First-principles data

SevenNet-0+D3(BJ) (machine-learned potential) run on Ga2BP3 in Pm finished: Debye temperature ΘD from the average sound velocity = 376.4 K
DFT (PBE) run on Cd4Te3Se in P-43m finished: Debye temperature ΘD from the average sound velocity = 163.9 K
rigid-ion Morse (force field) run on Mg2Zn2Sn3GeO12 in R3 finished: Debye temperature ΘD from the average sound velocity = 500.9 K
PET-OMat-S (machine-learned potential) run on Pt2LiAg3H4 in C2 finished: Debye temperature ΘD from the average sound velocity = 196.4 K
DFT (PBEsol) run on YLu3O6 in R3 finished: Debye temperature ΘD from the average sound velocity = 397.8 K
DFT (PBE) run on ScBSO2 in Cc finished: Debye temperature ΘD from the average sound velocity = 549.1 K
DFT (PBE) run on LaScO3 in P21/m finished: Debye temperature ΘD from the average sound velocity = 381.6 K
PET-OMat-S (machine-learned potential) run on In4PSb3 in Pmm2 finished: Debye temperature ΘD from the average sound velocity = 205.0 K
PET-MAD-S 1.6 (machine-learned potential) run on SnPbSe2 in P4/mmm finished: Debye temperature ΘD from the average sound velocity = 199.8 K
DFT (PBE) run on Cu2CdSn in P-6m2 finished: Debye temperature ΘD from the average sound velocity = 167.7 K
DFT (PBEsol) run on Al2In2AsSb3 in Amm2 (remark: doubtful) finished: Debye temperature ΘD from the average sound velocity = 226.0 K
PET-OMAD-S (machine-learned potential) run on MoW2O9 in P-3m1 finished: Debye temperature ΘD from the average sound velocity = 614.6 K